Calculated properties

r2SCAN meta-GGA gives V_Si in 4H-SiC (4H polytype, hexagonal (h) Si site, charge +2) (remark: a lower structure may have been missed; this charge state may not be the stable one) a distance from the vacant site to C (the 4 nearest C) of 2.11 Å.